Computed values

At the DFT-PBE level, the (010) face of α-PbO2-type germanium(IV) oxide (5.4 Å film) shows a surface energy per unit area of 1.0 J/m². According to DFT-PBE, the (010) face of orthorhombic WGeSi (Cmcm) (8.1 Å film) has a surface energy per unit area of 1.8 J/m². According to revPBE, the (001) face of C49 titanium disilicide (Cmcm) (3.6 Å film) (remark: doubtful: it includes the strain energy of another functional's geometry) has a surface energy per unit area of 1.6 J/m². According to LDA+U, the (11-20) face of delafossite PtCoO2 (8.4 Å film) (remark: doubtful: it includes the strain energy of another functional's geometry) has a surface energy per unit area of 2.3 J/m².